| formula | symmetry | functional | calculated band gap [eV] |
|---|---|---|---|
| orthorhombic titanium orthosilicate | Cmmm | GW (G0W0@PBEsol) | 2.89 |